Calculated properties

Formula; Symmetry; Case; Method; Remark; Result; measured
NaAgSe; P4/nmm; -; DFT-PBEsol; -; lowest optical phonon at the zone centre (negative if imaginary) 43.20 cm⁻¹; -
Sb4Ga2Se6Te3; -; ultrathin sheet; DFT-PBE; doubtful; electron affinity 4.44 eV; -
Hf3S4Se2; P-3m1; +1.5% biaxial strain in the (0001) plane; PBE+D3(BJ); -; "energy relative to the unstrained cell 4.647 meV/atom; mean in-plane stress, positive in tension 2.263 GPa"; -
CuPt-ordered In0.5Al0.5P; R3m; -3% biaxial strain in the (0001) plane; TPSS; -; "energy relative to the unstrained cell 21.69 meV/atom; mean in-plane stress, positive in tension -5.014 GPa"; -
Pb2CGe; P3m1; -; PBE+D3(BJ); -; volume 25.4 Å³/atom; -
cadmium sulphide; P63/mmc; -; DFT-PBE; -; energy relative to the wurtzite structure 177.3 meV/atom; -
Re2S3Se; P3m1; -; DFT-PBE; -; density of states within about 0.2 eV of the Fermi level 0.771 states/eV per atom; -
GaSBr; Pmmn; -2.4% uniaxial strain along [010]; PBE+D3(BJ); -; static permittivity 22.0; -
vanadium diselenide; -; ultrathin sheet; DFT-r2SCAN; doubtful; lowest optical phonon at the zone centre (negative if imaginary) 122.5 cm⁻¹; -
Al6N5Sb; P3m1; -; PET-OMat-S (machine-learned potential); -; volume 13.1 Å³/atom; -
LaLuGa2S6; P4/mmm; -; SevenNet-l3i5 (machine-learned potential); -; lowest optical phonon at the zone centre (negative if imaginary) -154.3 cm⁻¹; -
HfZrCN; P3m1; -2.4% uniaxial strain along [1-100]; DFT-r2SCAN; -; volume 12.1 Å³/atom; -
Ba4Ti3O10; Cmce; at 3 GPa; DFT-PBE; -; calculated smallest direct gap 2.006 eV; -
HfMo2SnS8; C2/m; -; DFT-PBEsol; -; density of states within about 0.4 eV of the Fermi level 0.505 states/eV per atom; -
AuReO4; I41/a; on the lattice of AgReO4; DFT-PBEsol; -; calculated band gap 0.73 eV; -
Mg2Zn2S3Se; P3m1; +0.8% biaxial strain in the (10-10) plane; DFT-PBEsol; -; "hole mass (harmonic mean over directions) 0.568 m_e; energy relative to the unstrained cell 0.691 meV/atom"; -
PbSrF4; R-3m; -; DFT-PBEsol; -; "elastic constant C33 111.2 GPa; elastic constant C44 30.56 GPa; Poisson's ratio (Hill average) 0.331; longitudinal speed of sound in a polycrystal 4.279 km/s; transverse speed of sound in a polycrystal 2.150 km/s; elastic Debye temperature 281.8 K"; -
ordered In0.75Ga0.25N; Pm; +1.5% biaxial strain in the (001) plane; DFT-r2SCAN; doubtful: the gap is so narrow that the bands may be crossed or inverted; calculated smallest direct gap 0.138 eV; -
hafnium oxysulfide; P213; +0.75% biaxial strain in the (001) plane; DFT-PBEsol; -; volume 15.0 Å³/atom; -
laitakarite (Bi4Se3); R-3m; +3% biaxial strain in the (11-20) plane, other dimensions held; PBE+D3(BJ); -; "energy relative to the unstrained cell 14.06 meV/atom; mean in-plane stress, positive in tension 2.330 GPa"; -
NaLiTe; Pnma; -; LAK; -; calculated smallest direct gap 3.499 eV; -
Hg2SSe; R-3m; on the lattice of Pb2SSe; DFT-PBE; -; "mean distance to the nearest neighbour 3.038 Å; mean distance from the Hg site to its 6 nearest neighbours 3.057 Å"; -
Li2SrSnS4; I-42m; +2.4% uniaxial strain along [100]; HSE06@PBE; -; calculated band gap 3.52 eV; unstrained Li2SrSnS4 (tetragonal, I-42m): band gap 3.1 eV
BiSbS3; Cm; -; MACE-MPA-0 (machine-learned potential); doubtful: it includes the strain energy of another functional's geometry; energy of formation -0.23 eV/atom; -